First-principles data

At the binary-encounter-Bethe (BEB) theory on G0W0 levels//ωB97X-D3(BJ) level, gaseous Sn(NMe2)3 (name: tris(dimethylamido)tin) (remark: not checked against measurements) shows an electron-impact ionization rate coefficient (Maxwellian electrons, kT = 2 eV) of 1.6e-15 m³/s, an electron-impact ionization rate coefficient (Maxwellian electrons, kT = 3 eV) of 9.6e-15 m³/s, an electron-impact ionization rate coefficient (Maxwellian electrons, kT = 5 eV) of 5.1e-14 m³/s and an electron-impact ionization rate coefficient (Maxwellian electrons, kT = 10 eV) of 2.4e-13 m³/s.